## Ag₆MnBr₁₂ [R-3, No. 148]
r2SCAN+U+rVV10 results
volume per atom: 27 A^3/atom

## VOF3 [P1]
r2SCAN + spin-orbit coupling results
hole-band spin splitting: 0.00 meV
conduction-band spin splitting Δc: 0.00 meV

## HgCd₂In₂Br₆ [P2/m, No. 10]
r2SCAN+rVV10 results
D(EF) with spin-orbit interaction: 0.03 per eV per atom

## Rb₂BiNpS₄ [P2/m, No. 10]
r2SCAN+rVV10 results
nearest-neighbour bond length d(Np–S): 2.83 Å
nearest-neighbour bond length d(Bi–S): 2.86 Å
nearest-neighbour bond length d(Rb–S): 3.30 Å

## Tl₂BaCr₂O₈ [R-3m, No. 166]
r2SCAN results
valence-band hole effective mass within the ab plane: 1.2 m_0
hole effective mass along the c axis: 3.1 m_0

## Li3SbS3 [Pna21]
r2SCAN results
hole effective mass along the c axis: 1.9 m_0
effective mass of holes in the b direction: 1.9 m_0
hole effective mass along [100]: 2.8 m_0

## ordered Sr₃Sb₁.₅P₀.₅ [P2₁/c, No. 14], 121Sb Mössbauer spectrum
r2SCAN+rVV10 results
mean IS (vs. InSb): 1.19 mm/s

## brownmillerite-type Ca₂MnFeO₅
r2SCAN+U results
mean atoms-in-molecules (AIM) charge on Ca: 1.59 e
mean atoms-in-molecules (AIM) charge on Mn: 1.82 e
mean atoms-in-molecules (AIM) charge on Fe: 1.74 e
mean atoms-in-molecules (AIM) charge on O: -1.35 e